Calculations on an isolated neutral He–Hg atom pair (lowest electronic state found, relative to the separate atoms) with scalar-relativistic MP2 (remark: not checked against measurements) yield an interaction energy (0.35 Å apart) of 734.8 eV, an interaction energy (0.4 Å apart) of 519.8 eV, an interaction energy (0.45 Å apart) of 375.0 eV, an interaction energy (0.5 Å apart) of 275.6 eV, an interaction energy (0.6 Å apart) of 157.0 eV and an interaction energy (0.7 Å apart) of 94.85 eV.
Calculations on an isolated neutral Rb–Cs atom pair (lowest electronic state found, relative to the separate atoms) with scalar-relativistic ωB97M-V (remark: not checked against measurements) yield an interaction energy (2.4 Å apart) of 3.345 eV, an interaction energy (2.6 Å apart) of 1.784 eV, an interaction energy (2.8 Å apart) of 0.912 eV, an interaction energy (3 Å apart) of 0.398 eV, an interaction energy (3.25 Å apart) of 0.000 eV and an interaction energy (3.5 Å apart) of -0.260 eV.